Relaxed structures from a DFT study of interstitial H near the interface of Al2O3 on Ge(001)

They can include metastable forms and reference structures, such as a clean host or a free molecule. Learned potentials proposed many of the starting structures, and made any amorphous part.

A periodic cell (Al52Ge96H5O90, charge +1), relaxed in HSE06:
243
Lattice="11.3521 0 0 0 11.3521 0 0.9681 0.4424 29.8057" pbc="T T T"
O 8.467 8.74 0.034
Ge 4.94 10.588 0.433
Ge 4.303 4.278 0.5
Ge 7.408 1.425 0.65
Ge 2.006 1.957 0.557
Ge 10.485 4.816 0.799
Ge 7.399 7.458 0.78
Ge 9.796 9.707 0.855
Ge 0.938 6.471 0.953
Ge 3.292 0.323 1.924
Ge 5.925 2.963 1.887
Ge 0.244 3.006 1.968
Ge 2.993 5.72 2.046
Ge 5.774 8.8 1.963
Ge 8.755 5.871 2.109
Ge 0.154 8.491 2.095
Ge 8.705 0.075 2.171
Ge 1.699 10.123 3.239
Ge 10.222 1.532 3.411
Ge 7.274 4.411 3.378
Ge 4.419 7.266 3.355
Ge 4.594 1.623 3.496
Ge 1.686 4.279 3.527
Ge 7.276 10.009 3.532
Ge 10.112 7.237 3.636
Ge 0.314 0.128 4.8
Ge 8.752 2.981 4.787
Ge 5.886 5.859 4.796
Ge 3.038 8.697 4.78
Ge 5.938 0.149 4.904
Ge 3.127 2.941 4.938
Ge 0.253 5.76 4.89
Ge 8.708 8.662 4.983
Ge 1.658 7.25 6.249
Ge 4.482 10.07 6.248
Ge 1.693 1.515 6.305
Ge 7.378 1.57 6.28
Ge 4.521 4.435 6.276
Ge 10.168 4.362 6.268
Ge 7.298 7.206 6.318
Ge 10.208 10.103 6.267
Ge 8.808 0.165 7.698
Ge 0.249 2.962 7.679
Ge 5.947 2.999 7.679
Ge 3.095 5.845 7.676
Ge 8.77 5.792 7.686
Ge 5.9 8.67 7.687
Ge 11.594 8.651 7.681
Ge 3.112 11.461 7.71
Ge 4.539 1.554 9.108
Ge 10.215 1.567 9.128
Ge 1.678 4.402 9.091
Ge 7.383 4.379 9.108
Ge 10.184 7.22 9.117
Ge 4.506 7.252 9.1
Ge 1.677 10.054 9.091
Ge 7.362 10.08 9.094
Ge 5.994 0.172 10.543
Ge 3.073 2.947 10.509
Ge 8.79 2.969 10.537
Ge 5.968 5.838 10.459
Ge 11.634 5.819 10.543
Ge 3.079 8.648 10.504
Ge 8.768 8.654 10.528
Ge 11.66 11.501 10.498
Ge 4.547 4.405 11.811
Ge 10.245 4.346 11.948
Ge 7.339 7.22 11.949
Ge 4.501 10.084 11.868
Ge 10.225 10.115 11.877
Ge 1.677 1.529 12.002
Ge 7.431 1.566 12.017
Ge 1.688 7.274 11.978
Ge 5.934 3.062 13.291
Ge 3.17 5.783 13.256
Ge 8.826 5.787 13.309
Ge 5.866 8.675 13.296
Ge 11.626 8.779 13.352
Ge 3.143 11.447 13.383
Ge 8.956 11.514 13.406
Ge 11.554 2.873 13.459
Ge 1.803 4.32 14.646
Ge 7.36 10.095 14.589
Ge 4.664 1.51 14.702
Ge 4.489 7.205 14.748
Ge 10.197 7.307 14.668
Ge 7.457 4.333 14.758
Ge 1.666 10.157 14.912
Ge 10.153 1.604 15.143
Ge 11.779 5.905 15.838
Ge 6.474 0.519 15.948
Ge 6.28 6.064 15.993
Ge 8.569 8.575 16.007
Ge 3.129 2.798 16.093
Ge 2.813 8.37 16.15
Ge 7.986 2.486 16.328
Ge 0.619 0.433 16.569
O 7.48 7.25 16.67
O 1.521 7.084 16.815
H 11.064 5.238 17.028
O 1.815 1.899 17.079
O 6.432 3.188 17.344
O 9.153 9.479 17.349
H 5.949 11.514 17.323
O 3.625 9.117 17.466
O 3.612 3.55 17.637
O 5.799 5.865 17.72
O 8.772 2.373 18.003
O 11.788 10.983 18.084
O 6.51 9.163 18.199
Al 5.296 4.229 18.384
Al 6.645 7.364 18.533
Al 1.915 3.145 18.563
Al 1.054 6.775 18.579
Al 4.817 9.166 18.691
O 1.741 5.107 18.817
Al 7.119 2.442 18.918
O 11.485 3.077 18.952
Al 8.432 9.364 18.956
O 5.86 1.284 19.114
O 1.356 8.319 19.215
O 10.821 6.225 19.336
O 8.192 7.581 19.385
Al 11.79 9.775 19.387
Al 9.937 2.246 19.49
O 5.109 7.675 19.583
O 6.658 3.957 19.713
O 4.415 4.747 19.838
O 10.146 9.148 19.815
O 4.528 10.381 19.948
Al 11.288 4.592 20.004
O 7.798 10.672 19.967
Al 6.109 11.298 20.096
O 2.54 3.021 20.231
O 8.191 1.924 20.28
Al 2.764 4.943 20.328
Al 9.848 7.437 20.303
O 10.335 0.725 20.52
O 9.847 3.763 20.643
O 1.442 10.676 20.729
Al 5.68 4.406 21.121
O 3.037 6.59 21.109
Al 3.192 10.449 21.16
Al 8.577 0.363 21.279
O 1.127 4.978 21.281
Al 4.609 7.537 21.289
Al 8.481 3.146 21.547
Al 11.669 0.432 21.631
O 5.686 6.102 21.709
O 8.862 6.956 21.798
O 11.27 7.386 21.774
O 6.444 11.645 21.834
Al 2.767 2.361 21.854
Al 1.479 6.605 21.928
O 3.552 0.679 21.981
O 6.324 8.464 22.044
O 4.711 3.208 22.081
O 3.646 9.01 22.146
Al 7.15 6.923 22.218
O 1.035 1.866 22.337
O 7.348 4.244 22.292
O 8.875 1.703 22.524
O 8.599 10.346 22.565
Al 5.086 0.743 22.913
Al 6.888 9.877 22.923
Al 10.099 7.1 23.046
O 11.302 10.903 23.147
O 2.636 3.264 23.461
O 1.892 6.569 23.609
O 5.33 10.493 23.637
Al 4.351 3.42 23.803
O 7.42 6.412 23.908
Al 9.788 10.246 23.911
Al 0.965 2.679 24.044
Al 7.155 4.568 24.045
H 3.262 7.022 23.961
Al 4.093 9.235 23.978
Al 8.904 1.833 24.238
O 10.46 5.794 24.237
O 10.056 8.457 24.158
O 4.836 1.791 24.327
O 4.166 7.401 24.284
O 10.337 2.888 24.41
O 7.386 2.748 24.492
O 5.337 4.755 24.518
Al 1.064 10.931 24.548
O 7.266 9.067 24.635
O 2.586 10.034 24.637
Al 0.836 5.898 24.746
O 9.021 11.545 24.928
O 1.375 1.236 25.075
O 0.928 4.215 25.188
Al 7.703 7.446 25.303
Al 9.959 4.379 25.369
Al 4.927 6.265 25.457
O 8.177 4.686 25.62
O 11.243 10.074 25.579
O 4.802 9.463 25.845
Al 10.741 8.266 25.914
Al 6.451 9.965 25.953
Al 5.165 1.435 26.064
O 12.117 7.039 26.107
O 6.575 11.709 26.146
Al 7.314 3.202 26.246
Al 3.225 10.125 26.347
O 6.33 6.931 26.386
O 9.079 7.583 26.367
O 3.757 0.521 26.598
O 2.774 3.066 26.718
O 3.767 5.877 26.728
Al 8.379 11.641 26.664
Al 2.13 1.413 26.817
O 8.534 2.118 26.803
O 5.691 2.946 26.792
Al 0.91 3.804 26.959
O 10.458 4.044 27.026
O 2.833 8.56 27.17
O 7.859 9.888 27.165
Al 2.159 6.825 27.31
O 1.677 10.951 27.258
Al 11.234 10.565 27.421
O 11.91 2.137 27.486
O 10.678 8.897 27.626
O 9.932 11.707 27.554
Al 10.111 2.249 27.732
Al 3.443 4.345 27.654
O 1.76 5.085 27.845
Al 8.939 8.642 27.877
Al 6.295 6.937 28.218
O 5.982 5.342 28.847
Al 3.603 8.54 28.784
O 7.923 7.473 28.85
O 5.218 8.058 28.895
H 5.421 10.566 28.884
O 2.546 1.359 29.024
Al 2.044 11.056 29.038
O 2.451 7.214 29.088
H 10.983 5.026 29.181
O 11.685 10.794 29.293
O 9.515 2.583 29.369
O 3.897 3.765 29.404
O 7.241 0.736 29.667
O 3.13 9.932 29.673

A periodic cell (Al52Ge96H5O90, charge -1), relaxed in HSE06:
243
Lattice="11.3521 0 0 0 11.3521 0 0.9681 0.4424 29.8057" pbc="T T T"
O 8.572 8.748 0.097
Ge 4.408 4.25 0.495
Ge 5.036 10.586 0.461
Ge 2.082 1.979 0.555
Ge 7.502 1.449 0.689
Ge 10.627 4.897 0.763
Ge 1.104 6.566 0.817
Ge 7.496 7.467 0.819
Ge 9.909 9.722 0.875
Ge 3.377 0.34 1.925
Ge 5.997 2.956 1.931
Ge 0.338 3.064 1.96
Ge 3.103 5.765 1.972
Ge 5.873 8.815 1.997
Ge 8.871 5.879 2.116
Ge 0.272 8.497 2.086
Ge 8.811 0.092 2.188
Ge 1.784 10.143 3.244
Ge 10.315 1.576 3.408
Ge 7.364 4.43 3.385
Ge 4.5 7.277 3.351
Ge 4.667 1.62 3.526
Ge 1.795 4.341 3.496
Ge 10.219 7.255 3.637
Ge 7.373 10.032 3.553
Ge 0.39 0.156 4.801
Ge 8.829 2.997 4.801
Ge 5.963 5.876 4.801
Ge 3.115 8.706 4.785
Ge 6.017 0.153 4.932
Ge 3.195 2.972 4.934
Ge 0.345 5.775 4.898
Ge 8.803 8.675 4.992
Ge 1.761 1.544 6.311
Ge 7.45 1.587 6.3
Ge 10.244 4.382 6.278
Ge 4.593 4.452 6.286
Ge 7.373 7.226 6.324
Ge 1.734 7.268 6.269
Ge 4.551 10.074 6.267
Ge 10.282 10.132 6.28
Ge 3.172 0.126 7.717
Ge 8.868 0.177 7.726
Ge 0.308 2.974 7.7
Ge 6.009 3.013 7.696
Ge 8.834 5.807 7.697
Ge 3.165 5.855 7.702
Ge 0.306 8.671 7.694
Ge 5.963 8.674 7.71
Ge 4.591 1.571 9.123
Ge 1.732 4.415 9.115
Ge 7.439 4.399 9.125
Ge 10.235 7.245 9.129
Ge 4.569 7.261 9.14
Ge 1.736 10.073 9.108
Ge 7.409 10.091 9.124
Ge 10.269 1.584 9.159
Ge 3.12 2.95 10.538
Ge 6.03 5.841 10.506
Ge 3.122 8.66 10.533
Ge 0.355 11.504 10.526
Ge 6.023 0.18 10.568
Ge 8.834 2.991 10.565
Ge 11.676 5.842 10.556
Ge 8.81 8.659 10.56
Ge 4.584 4.414 11.848
Ge 4.53 10.094 11.912
Ge 10.262 10.121 11.91
Ge 1.721 1.526 12.035
Ge 7.457 1.579 12.029
Ge 10.29 4.378 11.97
Ge 7.399 7.221 12.008
Ge 1.717 7.288 12.007
Ge 5.95 3.047 13.327
Ge 3.201 5.804 13.287
Ge 5.894 8.674 13.33
Ge 8.901 5.801 13.395
Ge 11.638 8.773 13.403
Ge 8.988 11.549 13.415
Ge 11.592 2.895 13.457
Ge 3.141 11.419 13.453
Ge 7.41 10.101 14.586
Ge 4.666 1.494 14.748
Ge 1.825 4.337 14.665
Ge 7.462 4.349 14.785
Ge 4.444 7.276 14.791
Ge 10.277 7.308 14.807
Ge 1.617 10.149 15.006
Ge 10.117 1.713 15.117
Ge 6.47 0.473 15.974
Ge 11.87 5.879 15.984
Ge 6.242 6.085 15.961
Ge 3.127 2.805 16.117
Ge 8.582 8.605 16.062
Ge 2.745 8.362 16.287
Ge 7.853 2.501 16.392
Ge 11.853 0.531 16.532
O 7.406 7.31 16.649
O 1.752 6.886 16.952
O 1.773 1.915 17.054
H 11.063 5.154 17.058
O 6.319 3.101 17.37
O 9.039 9.556 17.412
H 6.001 11.522 17.39
O 3.681 9.187 17.462
O 3.589 3.526 17.67
O 5.834 5.798 17.688
O 8.63 2.298 18.048
O 11.445 11.274 18.081
O 6.481 9.181 18.309
Al 5.186 4.23 18.378
Al 6.627 7.356 18.49
Al 1.77 3.058 18.578
O 1.059 8.606 18.683
O 1.53 4.879 18.821
Al 1.194 6.891 18.817
Al 4.782 9.167 18.771
Al 6.969 2.333 18.977
O 11.357 2.933 18.964
Al 8.31 9.383 19.037
O 5.771 1.125 19.169
O 8.156 7.55 19.349
Al 11.544 9.947 19.276
O 10.847 6.288 19.355
O 5.022 7.562 19.423
Al 9.817 2.177 19.507
O 6.394 3.844 19.712
O 4.228 4.971 19.77
Al 11.204 4.578 19.911
O 10.002 9.209 19.862
O 4.429 10.33 20.033
O 7.7 10.663 20.107
O 2.501 2.925 20.229
O 2.37 6.836 20.268
Al 9.791 7.456 20.311
Al 6.001 11.223 20.282
O 8.057 1.912 20.36
Al 2.538 4.77 20.384
O 10.203 0.694 20.574
O 9.73 3.768 20.572
Al 4.235 6.59 20.636
O 1.29 10.771 20.606
Al 2.995 10.443 21.125
Al 5.709 4.327 21.241
O 0.955 4.921 21.304
Al 8.501 0.335 21.392
O 5.728 6.085 21.535
Al 11.581 0.448 21.642
Al 8.466 3.129 21.594
O 11.146 7.445 21.7
H 3.339 5.534 21.831
Al 1.349 6.63 21.804
O 8.772 6.942 21.792
Al 2.704 2.322 21.891
O 3.42 0.639 22.033
O 6.283 11.593 22.023
O 4.614 3.213 22.06
O 6.433 8.627 22.12
O 3.147 9.044 22.106
Al 7.04 7.055 22.221
O 0.94 1.896 22.328
O 7.271 4.174 22.322
O 8.867 1.717 22.576
O 8.521 10.425 22.747
Al 10.024 7.129 23.024
Al 4.889 0.587 23.065
Al 6.797 9.904 23.174
O 11.299 10.897 23.159
O 2.589 3.217 23.485
O 1.731 6.674 23.46
Al 3.817 9.037 23.698
Al 4.303 3.439 23.795
O 7.352 6.451 23.915
O 5.102 10.364 23.853
Al 0.898 2.699 24.037
Al 9.796 10.28 23.993
Al 7.119 4.604 24.085
O 10.398 5.816 24.212
O 10.003 8.472 24.168
O 4.831 1.818 24.329
Al 8.89 1.857 24.288
O 10.314 2.921 24.434
O 5.305 4.769 24.497
O 4.418 7.637 24.469
O 7.393 2.776 24.566
Al 0.812 5.946 24.647
Al 1.083 10.911 24.55
O 2.609 10.033 24.69
O 7.148 9.14 24.894
O 1.325 1.243 25.049
O 9.063 11.605 25.021
O 0.896 4.267 25.157
Al 7.636 7.468 25.349
Al 9.96 4.435 25.374
Al 4.912 6.344 25.433
O 8.175 4.731 25.648
O 11.226 10.079 25.575
Al 10.732 8.256 25.908
Al 5.191 1.479 26.063
O 12.071 7.007 26.076
O 6.596 0.389 26.202
Al 7.327 3.252 26.311
Al 6.434 9.986 26.313
O 9.051 7.636 26.39
Al 3.277 10.153 26.364
O 3.737 0.599 26.495
O 6.359 6.867 26.476
Al 2.123 1.45 26.733
O 2.77 3.108 26.673
O 3.792 5.88 26.732
Al 8.417 11.695 26.737
O 5.689 2.988 26.818
O 8.527 2.166 26.923
Al 0.923 3.861 26.931
O 10.466 4.08 27.034
O 2.776 8.53 26.999
O 4.898 9.631 27.02
O 1.7 10.994 27.234
Al 2.17 6.854 27.254
O 7.937 9.982 27.354
Al 11.274 10.576 27.423
O 11.948 2.193 27.477
Al 3.451 4.367 27.625
O 10.718 8.905 27.632
O 10.004 11.759 27.589
Al 10.157 2.295 27.759
O 1.774 5.113 27.854
Al 8.992 8.66 27.912
Al 6.406 6.833 28.28
Al 3.903 8.637 28.45
O 6.273 5.211 28.916
O 8.02 7.478 28.904
H 5.549 10.538 28.919
O 2.571 7.322 28.982
Al 2.147 11.05 28.992
O 2.586 1.375 29.058
O 5.265 7.796 29.083
H 11.02 5.038 29.198
O 11.786 10.776 29.302
O 9.62 2.615 29.429
O 3.964 3.791 29.388
O 3.301 9.932 29.483
O 7.325 0.767 29.722

A periodic cell (Al52Ge96H4O90), relaxed in r2SCAN:
242
Lattice="11.3521 0 0 0 11.3521 0 0.9681 0.4424 29.8057" pbc="T T T"
O 8.537 8.765 0.092
Ge 2.095 1.989 0.443
Ge 5.024 10.584 0.42
Ge 4.394 4.222 0.468
Ge 7.496 1.424 0.68
Ge 10.481 4.806 0.714
Ge 0.912 6.475 0.917
Ge 7.482 7.487 0.869
Ge 9.882 9.725 0.885
Ge 3.332 0.336 1.865
Ge 0.286 3.012 1.869
Ge 5.994 2.958 1.905
Ge 3.029 5.722 1.928
Ge 5.823 8.816 1.992
Ge 8.82 5.854 2.137
Ge 0.195 8.474 2.137
Ge 8.76 0.064 2.202
Ge 1.747 10.129 3.225
Ge 4.434 7.251 3.311
Ge 10.28 1.554 3.378
Ge 1.721 4.294 3.449
Ge 7.313 4.42 3.394
Ge 4.622 1.611 3.472
Ge 7.315 10.015 3.559
Ge 10.138 7.236 3.667
Ge 0.348 0.137 4.778
Ge 8.796 2.982 4.777
Ge 5.894 5.858 4.784
Ge 3.071 8.685 4.759
Ge 5.958 0.153 4.905
Ge 3.14 2.947 4.889
Ge 0.294 5.748 4.873
Ge 8.729 8.656 5.005
Ge 1.684 7.247 6.234
Ge 4.504 10.06 6.236
Ge 1.719 1.523 6.282
Ge 7.405 1.574 6.268
Ge 4.529 4.428 6.254
Ge 10.201 4.362 6.259
Ge 7.305 7.199 6.316
Ge 10.235 10.112 6.256
Ge 8.823 0.163 7.689
Ge 0.267 2.954 7.67
Ge 5.961 2.998 7.66
Ge 3.109 5.837 7.664
Ge 8.785 5.784 7.673
Ge 0.26 8.647 7.664
Ge 5.91 8.663 7.684
Ge 3.125 11.457 7.688
Ge 4.55 1.549 9.088
Ge 10.225 1.565 9.12
Ge 1.687 4.398 9.081
Ge 7.39 4.376 9.095
Ge 4.513 7.245 9.093
Ge 10.191 7.221 9.101
Ge 1.687 10.054 9.075
Ge 7.371 10.077 9.083
Ge 5.994 0.165 10.53
Ge 3.079 2.937 10.494
Ge 8.79 2.964 10.527
Ge 5.972 5.829 10.451
Ge 11.632 5.813 10.528
Ge 3.08 8.643 10.491
Ge 8.769 8.648 10.517
Ge 11.659 11.49 10.488
Ge 4.547 4.393 11.801
Ge 10.238 4.346 11.937
Ge 7.335 7.215 11.939
Ge 4.497 10.079 11.857
Ge 10.216 10.111 11.87
Ge 1.675 1.521 11.988
Ge 7.425 1.56 12.004
Ge 1.684 7.27 11.959
Ge 3.163 5.776 13.236
Ge 5.922 3.044 13.287
Ge 8.813 5.78 13.303
Ge 5.856 8.669 13.287
Ge 11.611 8.765 13.336
Ge 11.544 2.864 13.44
Ge 3.129 11.432 13.376
Ge 8.94 11.51 13.402
Ge 1.795 4.311 14.622
Ge 7.346 10.085 14.588
Ge 4.646 1.491 14.703
Ge 4.463 7.204 14.736
Ge 10.184 7.299 14.661
Ge 7.438 4.326 14.751
Ge 1.629 10.154 14.9
Ge 10.117 1.627 15.132
Ge 11.752 5.874 15.814
Ge 6.444 0.492 15.959
Ge 6.252 6.056 15.973
Ge 8.553 8.564 16.003
Ge 3.108 2.792 16.08
Ge 2.762 8.354 16.129
Ge 7.922 2.48 16.349
Ge 0.562 0.442 16.548
O 7.473 7.222 16.652
O 1.478 7.059 16.803
H 11.026 5.182 16.979
O 1.768 1.908 17.062
O 6.381 3.159 17.346
O 9.115 9.484 17.348
O 3.58 9.114 17.436
H 5.928 11.53 17.35
O 3.581 3.551 17.621
O 5.766 5.851 17.702
O 8.708 2.333 18.024
O 11.708 10.998 18.064
O 6.475 9.137 18.164
Al 5.243 4.226 18.384
Al 1.836 3.148 18.544
Al 6.602 7.338 18.537
Al 0.992 6.763 18.574
Al 4.781 9.155 18.657
O 1.688 5.091 18.784
Al 7.059 2.424 18.947
O 11.406 3.065 18.942
Al 8.373 9.354 18.959
O 5.793 1.273 19.144
O 1.286 8.332 19.169
O 10.752 6.211 19.309
O 8.145 7.566 19.375
Al 11.7 9.778 19.366
Al 9.872 2.22 19.51
O 5.059 7.665 19.558
O 6.606 3.955 19.707
O 4.359 4.755 19.823
O 10.07 9.151 19.813
O 4.464 10.393 19.877
Al 11.2 4.582 20.005
O 7.727 10.654 19.986
Al 6.041 11.284 20.134
O 2.474 3.001 20.195
O 8.113 1.897 20.316
Al 2.7 4.922 20.316
Al 9.785 7.426 20.329
O 10.267 0.699 20.531
O 9.771 3.743 20.652
O 1.352 10.694 20.676
Al 3.098 10.469 21.038
Al 5.625 4.389 21.133
O 2.954 6.571 21.066
Al 8.526 0.324 21.313
O 1.056 4.964 21.259
Al 4.534 7.477 21.252
Al 11.615 0.438 21.643
Al 8.415 3.127 21.583
O 5.647 6.094 21.688
O 11.159 7.37 21.701
Al 2.726 2.366 21.835
O 8.776 6.966 21.823
Al 1.393 6.611 21.912
O 6.328 11.559 21.893
O 3.461 0.634 21.963
O 4.591 3.177 21.994
O 3.518 8.997 21.968
O 6.245 8.477 22.077
O 0.978 1.876 22.326
O 7.266 4.189 22.336
Al 7.068 6.936 22.297
O 8.832 1.678 22.544
O 8.527 10.346 22.633
Al 4.96 0.641 22.952
Al 6.795 9.849 23.033
Al 10.051 7.092 23.063
O 11.283 10.905 23.167
O 2.591 3.251 23.445
O 1.691 6.728 23.57
Al 4.32 3.43 23.745
Al 3.874 9.152 23.71
O 5.172 10.417 23.754
O 7.41 6.418 23.961
Al 9.761 10.246 23.953
Al 0.942 2.708 24.061
Al 7.043 4.579 24.106
Al 8.909 1.831 24.249
O 10.052 8.465 24.17
O 4.813 1.774 24.282
O 10.413 5.792 24.268
O 10.328 2.898 24.426
O 5.347 4.556 24.499
O 4.367 7.715 24.458
O 7.421 2.705 24.631
Al 1.066 10.945 24.569
Al 0.824 5.933 24.75
O 7.241 9.117 24.738
O 2.614 10.051 24.667
O 9.044 11.577 24.997
O 1.382 1.254 25.094
O 0.936 4.244 25.212
Al 9.945 4.401 25.398
Al 7.607 7.436 25.377
O 11.257 10.077 25.598
O 8.154 4.723 25.694
Al 10.737 8.253 25.929
Al 5.196 1.459 25.987
O 12.091 7.036 26.147
Al 4.553 7.491 26.138
Al 6.552 10.012 26.127
O 6.609 0.422 26.188
Al 7.333 3.26 26.335
O 9.045 7.627 26.398
Al 3.312 10.159 26.359
O 3.787 0.573 26.529
O 4.968 9.474 26.507
O 6.32 7.17 26.609
O 2.859 3.158 26.718
Al 2.199 1.483 26.816
O 5.602 3.044 26.835
Al 8.433 11.725 26.753
O 3.832 5.927 26.918
Al 0.993 3.861 27.009
O 10.465 4.002 27.037
O 3.042 8.33 27.028
O 8.459 2.167 27.067
Al 4.16 4.162 27.315
O 7.956 9.991 27.287
O 1.763 10.872 27.253
Al 2.093 6.66 27.401
Al 11.286 10.567 27.42
O 10.041 0.428 27.546
O 12.006 2.171 27.519
O 10.705 8.912 27.655
Al 10.186 2.297 27.782
Al 8.975 8.659 27.918
O 1.543 5.136 28.009
Al 6.38 6.896 28.363
O 6.162 5.213 28.804
Al 3.639 8.49 28.777
O 2.667 1.348 28.928
O 7.976 7.507 28.947
H 5.568 10.493 28.875
Al 2.118 11.061 29.016
O 2.24 7.433 29.066
O 5.148 7.801 29.133
H 10.817 5.058 29.16
O 4.105 3.679 29.309
O 11.763 10.818 29.314
O 9.693 2.568 29.482
O 3.263 9.957 29.571
O 7.322 0.755 29.657
